First-principles data

formula	symmetry	method	electron-phonon coupling constant λ	electrons' mean free path at 300 K [nm]
cubic Al3Rh	Pm-3n, #223	r2SCAN	0.138	20.20